When Mn2ReCSn (space group P4/mmm, #123) (+0.5% biaxial strain in the (001) plane) is calculated with PW91, the net spin moment is 0.59 μB/atom.